Calculated properties

Within r2SCAN, YScP in I4/mmm is found to have a reflection dip wavelength λ_dip of 480 nm and a reflectance at the dip of 32 %.
Sr2La2MgRuO8 in P-1 was studied in r2SCAN, where its elastic stiffness C44 equals 55.9 GPa, its elastic stiffness C55 equals 76.7 GPa, its elastic stiffness C66 equals 77.5 GPa, its elastic stiffness C14 equals 0.2 GPa, its elastic stiffness C15 equals 8.4 GPa and its elastic stiffness C16 equals -2.1 GPa.
Within r2SCAN, Ca2NiZn2 in Ibam is found to have an ε2^inter(0.5 eV) of 87, an ε2^inter(0.75 eV) of 68, an ε2^inter(1 eV) of 35, an ε2^inter(1.25 eV) of 23, an ε2^inter(1.5 eV) of 15 and an ε2^inter(2 eV) of 10.
Ba3Zn2Ge4 in C2/m was studied in r2SCAN, where its ε2^inter(0.5 eV) equals 8.9, its ε2^inter(0.75 eV) equals 14, its ε2^inter(1 eV) equals 19, its ε2^inter(1.25 eV) equals 14, its ε2^inter(1.5 eV) equals 11 and its ε2^inter(2 eV) equals 16.
Within r2SCAN, Sc3IrB7 in Cmcm is found to have a heat of formation of -0.80 eV atom⁻¹.
Within r2SCAN+rVV10, Sr3CeTh2As6 in C2/m is found to have an average volume per atom of 29.0 Å^3/atom.
Ba2Mg4Sn3Bi in P-4m2 was studied in r2SCAN, where its D(EF) equals 0.16 per eV per atom.
CrF3·2H2O in P21/c was studied in r2SCAN+U+rVV10, where its average net Bader charge per Cr atom equals 2.05 e, its average net Bader charge per O atom equals -1.24 e, its average net Bader charge per H atom equals 0.66 e and its average net Bader charge per F atom equals -0.74 e.
Within r2SCAN, Mn5Ge in Cmmm is found to have an average volume per atom of 13.9 Å^3/atom.
Within r2SCAN, Sr2Pt4Sn3Si in P-4m2 is found to have a Sr-site Vzz of 0.55 ×10²¹ V/m², an asymmetry parameter of the electric field gradient at Sr of 0.07, a Sr quadrupolar coupling constant CQ (absolute value) of 4.05 MHz, a max. NQR freq. (Sr) of 0.676 MHz, a Si-site Vzz of -2.18 ×10²¹ V/m² and an asymmetry parameter of the electric field gradient at Si of 0.00.
Tb4GaSbS9 in Aea2 was studied in r2SCAN, where its hole effective mass along a equals 1.7 m_0, its mh* (∥ b) equals 2.5 m_0 and its effective hole mass along the crystallographic c axis equals 6.6 m_0.
Y6AgAu5 in Cmmm was studied in r2SCAN, where its heat of formation equals -0.82 eV atom⁻¹.
BaMgMnS3 in Cmcm was studied in r2SCAN, where its ⟨μ_spin(Mn)⟩ including induced moments equals 4.89 μ_B.
TlCuMn2Cl8 in P-3 was studied in r2SCAN+U+rVV10, where its in-plane (ab) electron effective mass equals 2.0 m_0 and its me*[001] equals 0.97 m_0.
Within r2SCAN, PaPd6Tl in P4/mmm is found to have an occupation n_6d per Pa atom of 3.1, a DOS-weighted average of E − EF over occupied Pa 6d states of -3.99 eV, an occupation n_5f per Pa atom of 1.6, a DOS-weighted average of E − EF over occupied Pa 5f states of -2.79 eV, an occupation n_4d per Pd atom of 9.2 and a DOS-weighted average of E − EF over occupied Pd 4d states of -3.43 eV.
Within r2SCAN, BaCuAuP in P4/nmm is found to have a real relative permittivity (n² − k²) at 633 nm of 1.6 and an absorptive part ε2 of the complex permittivity for 633 nm light of 7.8.
Within r2SCAN, Y6ZnSe3S2 in C2/m is found to have a D(EF) of 0.32 per eV per atom.
Cs2S3 in Cmc21 was studied in HSE06, where its theoretical electronic band gap equals 2.42 eV.
Within r2SCAN, PbPdO2 in Imma is found to have an average net Bader charge per Pb atom of 1.26 e, an average net Bader charge per Pd atom of 0.83 e and an average net Bader charge per O atom of -1.05 e.
Within r2SCAN, PbAs2O6 in P63/mcm is found to have an As–O nearest-neighbor distance of 1.84 Å and a Pb–O nearest-neighbor distance of 2.55 Å.
SrAgGa in P-6m2 was studied in r2SCAN, where its reflectivity (450 nm) equals 62 %, its reflectivity (550 nm) equals 61 %, its reflectivity (633 nm) equals 66 % and its reflectivity (650 nm) equals 69 %.
Tl2PbTa2O7 in I4/mmm was studied in r2SCAN, where its hole eff. mass (ab plane) equals 0.79 m_0 and its effective hole mass along the crystallographic c axis equals 1.8 m_0.
Mg2ScNbN4 in P2/m was studied in r2SCAN, where its conduction-band effective mass equals 0.37 m_0.
K8Tl11 in R-3c was studied in r2SCAN, where its average net Bader charge per K atom equals 0.73 e and its average net Bader charge per Tl atom equals -0.53 e.
Sc2VB6 in P6/mmm was studied in r2SCAN, where its elastic stiffness C11 equals 579 GPa, its elastic stiffness C12 equals 37.7 GPa, its elastic stiffness C13 equals 74.0 GPa, its elastic stiffness C33 equals 389 GPa and its elastic stiffness C44 equals 216 GPa.
RbK2Zn2F7 in I4/mmm was studied in HSE06, where its theoretical minimum direct band gap equals 7.84 eV and its theoretical Eg (with SOC) equals 6.65 eV.
MgNbRhIr in F-43m was studied in r2SCAN, where its unscreened Drude plasma frequency ħω_p equals 3.94 eV, its lowest plasmon energy equals 12.93 eV, its solar absorptance at zero transmittance equals 46 %, its visible light transmittance of a 10 nm film equals 26 % and its average imaginary part of the interband relative permittivity (800–2500 nm) equals 31.
Within r2SCAN, Sc3Zr2Zn3 in Immm is found to have an ε2^inter(3 eV) of 14 and an ε2^inter(5 eV) of 7.0.
Within r2SCAN, Ti6Fe5Pt in Cmmm is found to have a Ti 3d PDOS at EF (states/eV/Ti atom) of 0.38, a Fe 3d PDOS at EF (states/eV/Fe atom) of 0.73 and a Pt 5d PDOS at EF (states/eV/Pt atom) of 0.18.
La6CuSn2 in P-62m was studied in r2SCAN, where its occupation n_5s per Sn atom equals 1.3, its DOS-weighted average of E − EF over occupied Sn 5s states equals -7.08 eV, its occupation n_5p per Sn atom equals 2.9 and its DOS-weighted average of E − EF over occupied Sn 5p states equals -1.76 eV.
Ca2TaWO6 in P21/c was studied in r2SCAN+U, where its hole band mass in a direction inclined at 6° to [100] equals 4.0 m_0, its mh* (6° from c*) equals 11 m_0 and its mh* (∥ b) equals 32 m_0.
CaZn12 in I4/mmm was studied in r2SCAN, where its hyperbolic window width equals 0.00 eV and its average imaginary part of the interband relative permittivity (800–2500 nm) equals 57.